{"formula": "bare Co(0001)", "case": "surface Co atom (bonded to 9 Co, and to Cl and W of the adsorbate; level with the adsorbate-free surface's top heavy atom; one of 3 alike) beside the adsorbed product of the step WCl5 → WCl4* + Cl*, coverage 1.19 per nm²", "xc": "RPBE ΔSCF on r2SCAN+rVV10 geometries", "remark": "its lab check passed, but had no case like this; the program warned about the relaxation's electronic state; its calibration, in a metal, may not carry over; the product may have lower forms; about the mean of a spin-split line", "EB(Co 2p3/2) (EF = 0, calibrated to one experimental line) [eV]": 778.18}
{"formula": "bare (111)-oriented iridium surface", "case": "Co atom (bonded to 4 C, and to 2 Ir of the surface) of intact adsorbed dicobalt hexacarbonyl tert-butylacetylene, coverage 0.63 × 10¹⁴ cm⁻²", "xc": "r2SCAN ΔSCF on r2SCAN+rVV10 geometries", "remark": "its lab check passed, but had no case like this; partly dissociated, with a bond stretched by over 18%; its calibration, in a metal, may not carry over; at best metastable, as a reacted form is lower; less sure for a transition metal in a compound", "EB(Co 2p3/2) (EF = 0, calibrated to one experimental line) [eV]": 778.83}
{"formula": "hydroxylated α-Al2O3(0001), with 15.3 bridging OH per nm²", "case": "Co atom (in C2CoO2; bonded to 2 C, and to 2 O of the surface) of the adsorbed product of the step O-H* + CoCp(CO)2 → O-Co(CO)2* + CpH, coverage 0.73 per nm²", "xc": "PBEsol ΔSCF on r2SCAN+rVV10 geometries", "remark": "its lab check passed, but had no case like this; its calibration, in a metal, may not carry over; the product may have lower forms; less sure, as electrons probably drifted into a level that the hole pulls down; less sure for a transition metal in a compound", "Co 2p3/2 binding energy (referenced to the vacuum level of the adsorbate-free surface, calibrated to one measured line) [eV]": 784.73}
{"formula": "bare (111)-oriented aluminum surface", "case": "Co atom (in C12H10Co2O6; bonded to 5 C and Co, and to Al of the surface; one of 2 alike) of reacted dicobalt hexacarbonyl tert-butylacetylene (rearranged), coverage 0.91 × 10¹⁴ cm⁻²", "xc": "PBEsol ΔSCF on r2SCAN+rVV10 geometries", "remark": "its lab check passed, but had no case like this; its calibration, in a metal, may not carry over; other products may be lower; less sure for a transition metal in a compound", "EB(Co 2p3/2) (EF = 0, calibrated to one experimental line) [eV]": 780.11}
{"formula": "pristine NiSi(010) in the Pnma setting with b as the smallest lattice parameter", "case": "Co atom (bonded to 4 C and Co) of intact adsorbed dicobalt hexacarbonyl tert-butylacetylene, coverage 0.44 × 10¹⁴ cm⁻²", "xc": "PBEsol ΔSCF on r2SCAN+rVV10 geometries", "remark": "its lab check passed, but had no case like this; the thin slab distorts; the surface is metastable, as it has a lower form; partly dissociated, with a bond stretched by over 18%; its calibration, in a metal, may not carry over; a bond of the surface opens; less sure for a transition metal in a compound", "EB(Co 2p3/2) (EF = 0, calibrated to one experimental line) [eV]": 779.78}
{"formula": "(111)-oriented CoSi₂ with a bare surface ending in the atomic planes Si, Co, Si", "case": "surface Co atom (bonded to 7 Si, and to Mo of the adsorbate; 0.8 Å below the adsorbate-free surface's top heavy atom) beside intact adsorbed MoOCl4, coverage 0.91 × 10¹⁴ cm⁻²", "xc": "PBEsol ΔSCF on r2SCAN+rVV10 geometries", "remark": "its lab check passed, but had no case like this; partly dissociated, with a bond stretched by over 18%; its calibration, in a metal, may not carry over; at best metastable, as a reacted form is lower", "EB(Co 2p3/2) (EF = 0, calibrated to one experimental line) [eV]": 778.50}